Relaxed structures from a DFT study of the aqueous cleavage of the Si-Si bond of Si(OH)3-Si(OH)3 (a cluster model of silicon) by F⁻; 3 further explicit waters

They can include metastable forms and fragments. Learned potentials proposed many of the starting structures.

The reactants' complex (1 F, 12 H, 9 O and 2 Si atoms, charge -1, singlet), relaxed in B3LYP-D4 in a continuum of water:
24
pbc="F F F"
O -0.001 1.205 1.588
Si -1.251 1.083 0.524
O -2.426 0.06 1.044
O -2.043 2.537 0.543
Si -0.501 0.536 -1.639
O -1.608 0.987 -2.789
O 0.796 1.446 -2.077
O -0.236 -1.072 -1.808
F 0.612 -2.435 0.165
O 3.037 1.085 -0.609
O 1.981 -0.598 1.267
O -1.653 -2.486 1.411
H 0.742 0.548 1.533
H -2.178 -0.898 1.172
H -1.537 3.324 0.291
H -2.47 0.544 -2.774
H 1.629 1.344 -1.544
H 0.112 -1.617 -1.035
H 3.288 1.899 -0.146
H 2.738 0.468 0.104
H 1.492 -1.383 0.866
H 2.474 -0.934 2.03
H -0.774 -2.525 0.935
H -2.222 -3.119 0.949

The products' complex (1 F, 12 H, 9 O and 2 Si atoms, charge -1, singlet), relaxed in B3LYP-D4 in a continuum of water:
24
pbc="F F F"
O -1.941 -1.276 -0.492
Si -1.101 -0.193 -1.431
O -1.763 1.265 -1.089
O 0.465 -0.322 -1.282
Si -0.976 0.543 2.556
O -0.669 1.693 1.413
O 0.342 -0.391 2.8
O -2.305 -0.299 2.084
F -1.579 -0.456 -2.959
O 2.109 -0.839 -3.325
O 1.348 -1.781 0.752
O 1.65 1.622 0.11
H -1.323 1.159 3.845
H -1.509 1.604 -0.2
H 1.791 2.4 -0.45
H 0.254 1.769 1.035
H 0.74 -0.911 2.043
H -2.286 -0.706 1.186
H 2.228 0.001 -3.791
H -1.588 -2.177 -0.421
H 2.316 -1.74 0.737
H 1.049 -1.261 -0.051
H 1.483 -0.627 -2.578
H 1.268 0.922 -0.494

An intermediate (1 F, 12 H, 9 O and 2 Si atoms, charge -1, singlet), relaxed in B3LYP-D4 in a continuum of water:
24
pbc="F F F"
O 1.122 1.711 -0.643
Si 0.65 0.784 0.708
O 1.331 1.19 2.197
O -0.794 1.781 0.92
Si -0.59 -1.195 0.373
O -2.168 -1.146 0.881
O -0.53 -1.567 -1.248
O -0.038 -2.52 1.189
F 2.142 -0.218 0.428
O -0.582 0.829 -2.659
O 2.698 -2.754 1.006
O -3.186 1.217 -0.119
H 1.99 1.447 -0.985
H 0.747 1.752 2.727
H -0.629 2.737 0.898
H -2.685 -0.384 0.53
H -0.566 -0.791 -1.857
H 0.926 -2.719 1.124
H 0.04 1.278 -2.04
H -0.123 0.818 -3.513
H 3.002 -3.211 0.207
H 2.666 -1.801 0.76
H -3.124 1.225 -1.086
H -2.299 1.538 0.201

An intermediate (1 F, 12 H, 9 O and 2 Si atoms, charge -1, singlet), relaxed in B3LYP-D4 in a continuum of water:
24
pbc="F F F"
O -1.837 0.237 2.235
Si -0.238 0.492 2.217
O 0.139 1.707 1.2
O 0.673 -0.824 1.968
Si 0.676 -1.838 -1.789
O 1.691 -1.244 -0.446
O -0.791 -2.08 -0.887
O 0.158 -0.281 -2.359
F 0.085 0.95 3.732
O -1.323 1.73 -1.264
O 2.329 1.401 -0.25
O -2.776 -0.374 -0.167
H -2.262 -0.014 1.36
H 1.014 1.665 0.711
H 1.036 -1.011 1.053
H 2.491 -1.782 -0.337
H -0.905 -2.989 -0.573
H 0.694 0.051 -3.094
H -0.883 1.885 -0.404
H -0.763 1.03 -1.685
H 3.161 1.468 0.243
H 2.192 0.43 -0.4
H -2.458 0.442 -0.619
H -2.103 -1.048 -0.446

A reactant or product on its own (6 H, 6 O and 2 Si atoms, singlet), relaxed in B3LYP-D4 in a continuum of water:
14
pbc="F F F"
O 2.324 0.588 -0.226
Si 0.877 0.021 -0.774
O 1.326 -1.467 -1.319
O 0.245 0.962 -1.968
Si -0.762 -0.039 0.889
O -2.054 -0.8 0.209
O -1.147 1.452 1.476
O -0.252 -0.78 2.27
H 2.359 1.477 0.156
H 0.657 -2.022 -1.749
H 0.76 1.139 -2.772
H -2.864 -0.937 0.726
H -1.498 2.112 0.859
H 0.029 -1.706 2.223
